First-principles data

* Bi8InBa4 (Pmm2): r2SCAN+rVV10 density of states at the Fermi level with spin-orbit coupling 0.39 per eV per atom
* GaZn4Au (Imma): r2SCAN density of states at the Fermi level with spin-orbit coupling 0.24 per eV per atom
* Sc6Ge2SbSe3 (C2/m): r2SCAN density of states at the Fermi level with spin-orbit coupling 0.21 per eV per atom
* Au4Mn (I4/mmm): r2SCAN density of states at the Fermi level with spin-orbit coupling 0.34 per eV per atom
* BiIrSb (P21/c): r2SCAN density of states at the Fermi level with spin-orbit coupling 0.16 per eV per atom
* W4VNb3 (P4/mmm): r2SCAN density of states at the Fermi level with spin-orbit coupling 0.65 per eV per atom, cohesive energy with SOC 6.77 eV atom⁻¹
* AlAu2Mg (P4/mmm): r2SCAN density of states at the Fermi level with spin-orbit coupling 0.25 per eV per atom
* ZnAu2Cu4 (I4/mmm): r2SCAN density of states at the Fermi level with spin-orbit coupling 0.27 per eV per atom
* PtMo2Ti3 (Cmmm): r2SCAN density of states at the Fermi level with spin-orbit coupling 0.73 per eV per atom
* Bi2Ti5 (C2/m): r2SCAN density of states at the Fermi level with spin-orbit coupling 0.85 per eV per atom
* Zn6Au6La (Immm): r2SCAN density of states at the Fermi level with spin-orbit coupling 0.29 per eV per atom
* Pd6FeTa (P4/mmm): r2SCAN density of states at the Fermi level with spin-orbit coupling 0.35 per eV per atom
* TaNi3Al2 (P4/mmm): r2SCAN density of states at the Fermi level with spin-orbit coupling 0.65 per eV per atom, cohesive energy with SOC 5.24 eV atom⁻¹
* LaAmS3 (Pnma): r2SCAN density of states at the Fermi level with spin-orbit coupling 0.51 per eV per atom
* Hf2TaNi (P4/mmm): r2SCAN density of states at the Fermi level with spin-orbit coupling 0.65 per eV per atom, cohesive energy with SOC 6.20 eV atom⁻¹
* Sc3HfZr (C2/m): r2SCAN density of states at the Fermi level with spin-orbit coupling 1.29 per eV per atom, cohesive energy with SOC 4.67 eV atom⁻¹
* Au3InGaSb (P21/m): r2SCAN density of states at the Fermi level with spin-orbit coupling 0.37 per eV per atom
* marcasite-type MnSb2 (Pnnm): r2SCAN density of states at the Fermi level with spin-orbit coupling 0.36 per eV per atom
* Ga2Hf2Sc (P4/mbm): r2SCAN density of states at the Fermi level with spin-orbit coupling 0.70 per eV per atom
* InPd6Hf (P4/mmm): r2SCAN density of states at the Fermi level with spin-orbit coupling 0.24 per eV per atom
* PdRu5Ta6 (Immm): r2SCAN density of states at the Fermi level with spin-orbit coupling 0.80 per eV per atom
* ScAuGa5 (P4/mmm): r2SCAN density of states at the Fermi level with spin-orbit coupling 0.34 per eV per atom
* Al3Pt2RhZr3 (P-62m): r2SCAN density of states at the Fermi level with spin-orbit coupling 0.51 per eV per atom, cohesive energy with SOC 5.86 eV atom⁻¹
* ordered Hf0.75Zr0.25P (P3m1): r2SCAN density of states at the Fermi level with spin-orbit coupling 0.27 per eV per atom, cohesive energy with SOC 6.12 eV atom⁻¹